Simulation summary

P on C's site at the C core of the basal 90° Shockley partial in SiC (space group P6₃mc, #186) (4H polytype, Burgers vector 1/3⟨1-100⟩, line along ⟨11-20⟩, glide plane (0001), core structure: glide set, with the single-period reconstruction, one defect per 12.3 Å of line) was studied in r²SCAN, where its d_min(P–X) in bulk, X = any neighboring atom, charge state +1 equals 2.15 Å and its Löwdin charge of P in the bulk, charge state +1 equals -0.11 e.